HSE run on FrK2NbO4 (space group I-42m) finished: calculated band gap = 5.08 eV
HSE run on FeCo9Ni2 (space group P3m1) finished: calculated band gap = 0.00 eV
r²SCAN-L run on Al2Se3 (space group C2/c, monoclinic) finished: calculated band gap = 0.38 eV [observed: Al2Se3 (wurtzite, P63mc): band gap 3.1 eV (298 K)]
HISS run on MnAl6Si2 (space group P-62m) finished: calculated band gap = 0.00 eV
HSE12s run on Al2TaC2 (space group C2/m), Immm order finished: calculated band gap = 0.00 eV
r²SCAN run on Ta2W5 (space group R-3m) finished: calculated band gap = 0.00 eV
HSE run on ordered In0.6Al0.4As (space group R-3m, rhombohedral) finished: calculated band gap = 0.00 eV
GGA-PBEsol run on AlIrMnNb (space group F-43m, cubic) finished: calculated band gap = 0.00 eV
HSE run on Ca4SeSr2Te5 (space group C2/m, monoclinic), ε_[010] = -1%, uniaxial finished: calculated band gap = 2.38 eV
r²SCAN run on CsRbAg6Se4 (space group Cm) finished: calculated band gap = 0.42 eV
HSE run on As3Ga2In3P2 (space group Imm2, orthorhombic), -2.4% isotropic strain within the (010) plane finished: calculated band gap = 1.06 eV
QSGW run on ZnTe (space group P6422) finished: calculated band gap = 1.75 eV [observed: ZnTe (F-43m): band gap 2.26 eV (298 K)]
r²SCAN run on CGe2Sn3 (space group P-4m2, tetragonal), ε_[001] = +1.5%, uniaxial finished: calculated band gap = 0.00 eV
HSE run on CrN3NbV (space group I4mm, tetragonal) (remark: doubtful) finished: calculated band gap = 0.00 eV
r²SCAN+rVV10 run on SSe5Sn2Zr (space group P3m1, trigonal) finished: calculated band gap = 0.88 eV
GAM run on YTi2Ir2 (space group I4/mmm) finished: calculated band gap = 0.00 eV
r²SCAN run on Fe7Mo (space group P-6m2, hexagonal) (remark: doubtful: it relaxed to a cell whose proportions differ from the given one's by over 8%) finished: calculated band gap = 0.00 eV
r²SCAN+rVV10 run on AlGaIr4Mn2 (space group P4/mmm, tetragonal) finished: calculated band gap = 0.00 eV
TASK run on Al4N3P (space group Cm, monoclinic) finished: calculated band gap = 1.58 eV
HISS run on Hg2Te3Zn (space group P-3m1, trigonal) finished: calculated band gap = 0.00 eV
r²SCAN-L run on Mg3PN3 (space group P63/mmc) finished: calculated band gap = 0.00 eV
MVS run on AlAsGa2N2 (space group P63mc, hexagonal) finished: calculated band gap = 0.00 eV
HSE run on CsCu2P (space group I41/amd, tetragonal) finished: calculated band gap = 1.71 eV
r²SCAN+rVV10 run on W2CrTe4Se2 (space group P3m1), spins alternating (10-10) planes finished: calculated band gap = 0.00 eV